{"formula": "Cl diffusion along the Σ11 (113)[1-10] symmetric tilt grain boundary in fcc Rh", "xc": "PBEsol", "remark": "the same calculation in r2SCAN missed its lab check", "E_m of the substitutional Cl–Rh vacancy pair along [11̄0] [eV]": 1.65, "E_m of the substitutional Cl–Rh vacancy pair along [332̄] [eV]": 2.45, "barrier to chlorine migration by an interstitial or interstitialcy mechanism along [11̄0] [eV]": 1.24, "barrier to chlorine migration by an interstitial or interstitialcy mechanism along [332̄] [eV]": 1.66}